| compound | symmetry | system | theory | remark | result |
|---|---|---|---|---|---|
| aqueous half-reaction [Cu(C2H3O2)(H2O)5]⁺ + e⁻ ⇌ [Cu(C2H3O2)(H2O)] + 4 H2O | - | ligand, in any protonation state: acetate | r2SCAN-D4/SMD//B3LYP-D4 with 12 explicit outer waters | the method's mean absolute error on like measurements is 0.30 V | E° vs SHE 0.05 V |
| diamond cubic Si | Fd-3m | vacancy of Si next to interstitial H, charge -1, C3v symmetry, local vibrational mode: the 2nd highest of 2, a bend or wag of H across its bond to Si, 2-fold degenerate | DFT (r2SCAN) | the ground state's spin is unsure | mode kinetic energy fraction on the defect H 0.74; mode KE fraction on one Si (1.48 Å from defect H) 0.10; normalised kinetic energy distribution (KED) weight of the Si atom contributing more to the mode out of 2 nearby 0.04; fraction of the mode's kinetic energy on a nearby Si atom (smaller contribution of 2 such atoms) 0.04 |
| crystalline InGaZnO4 (R3m) at a substitutional Sb doping level of 1.4×10²¹/cm³ (In-site fraction 11.1%) | - | periodically doped crystal, Ga and Zn segregated by layer, neutral dopants, cell held at the pristine r2SCAN size and shape, no spin-orbit interaction | LAK on r2SCAN geometries | not checked against measurements; one dopant per cell can't show mixed charge states | free carriers per dopant in the host bands 0.00 |
| InGaZnO4 in the amorphous phase | - | O vacancy (charge +1; the missing O was bonded to 1 In, 1 Ga and 2 Zn; nearest metals Ga at 1.9 Å, Zn at 2.2 Å, Zn at 2.3 Å, In at 2.5 Å and Zn at 3.3 Å) | hybrid DFT (HSE06) | not checked against measurements; a learned potential made the glass; it may ionize in a larger cell | energy relative to the average of the states with one more and one fewer electron (positive means this form is never stable) 0.83 eV |
| SiFCH3 on the (110) surface of molybdenum | - | - | rev-vdW-DF2 | - | closest C(ads)–Mo(surf) contact 2.67 Å; closest Si(ads)–Mo(surf) contact 2.46 Å; longest C-H bond length in the adsorbate 1.13 Å; adsorbate C–Si bond length 1.92 Å; adsorbate Si–F bond length 1.63 Å |
| a-WO3 with 4.1 OH/nm² (W native oxide model) | - | reaction O-H* + Hf(NMe2)4 → O-Hf(NMe2)3* + HNMe2 (Hf(NMe2)4 = tetrakis(dimethylamido)hafnium) at a full inhibitor layer of bis(dimethylamino)dimethylsilane (bound by SiMe2(NMe2)2 + 2 H* → SiC4H13N* + C2H7N; 2.0 per nm²), less one molecule per cell,, 1.46 nm² periodic slab model | HSE06-D3(BJ)//r2SCAN+rVV10 | not checked against measurements; from a constrained structure, not a true saddle; one patch of a glass that a learned potential made; the true top may be higher | energy of the transition state with respect to the separated reactants -0.02 eV; activation barrier relative to the adsorbed state 0.94 eV; ΔETS = ETS(with inhibitor) − ETS(without inhibitor), best site on each surface 1.23 eV |
| amorphous In-Ga-Zn-O (In:Ga:Zn = 1:1:2) | - | Zn atom (bonded to 4 O; 2.59 Å from the defect) at interstitial H (charge +1; as a hydroxyl; nearest metals Zn at 2.3 Å, In at 2.5 Å, Zn at 2.6 Å, In at 2.7 Å and Zn at 3.2 Å) | HSE06 on r2SCAN geometries | such values missed their lab check; a learned potential made the glass; the sign means little, as η is near 1 | ⁶⁷Zn C_Q -20.8 MHz |
| interstitial Al atom in phosphosilicate glass with P/Si ratio 1/8 | - | +1 charge state, Fermi level at the middle of the gap, averaged over supercells using the most stable site in each | DD-PBE0 on r2SCAN geometries | not checked against measurements; the glass is a bond-switching model | solution energy relative to an isolated Al atom -5.67 eV |
| amorphous In-Ga-Zn-O (In:Ga:Zn = 1:4:1) | - | O atom (of those within 4 Å) whose 1s level changes most at an O vacancy holding one H (charge +1) | HSE06 ΔSCF on r2SCAN geometries | not checked against measurements; a learned potential made the glass; some sites include a lasting rearrangement of the glass | 1-standard-deviation spread of the O 1s XPS chemical shift over 6 sites 0.46 eV |
| cubic iridium | Fm-3m, #225 | freestanding 0.68-nm-thick (110)-oriented thin film, 5 atomic planes, ordered array of 9.5 O adatoms per nm² on the upper surface, at 300 K, current flow in the [001] direction | DFT (r2SCAN) | not checked against measurements | G_ball/W 6.00 G₀/nm; ballistic electrical conductance divided by cross-section area 0.683 ×10¹⁵ S/m²; ballistic conductance per unit area normalised by its bulk value 0.338; conductivity relative to bulk at the same constant relaxation time 0.147 |
| polar orthorhombic (Pca21) HfO2 with Gd on 12.5% of the cation sites and Ta on 12.5% of the cation sites | - | stress-free, Hf24Gd4Ta4O64 SQS supercell, one configuration | r2SCAN+rVV10 | - | ECN of O 3.3; average length of bonds to O 2.128 Å |
| gas-phase dissociative electron attachment e⁻ + SeH(NEtMe) → Se(NEtMe)⁻ + H | - | - | ωB97M-V//ωB97X-D3(BJ) | not checked against measurements | thermodynamic threshold energy at 0 K 1.27 eV |